HLE17 gives Y2Ag4In3 in P-3m1 a near-Fermi-level density of states (DOS, window half-width ≈ 0.2 eV) of 0.346 states/eV per atom.

TM predicts that Mg2RuAl in P6_3/mmc has a calculated VBM–CBM gap of 0.00 eV.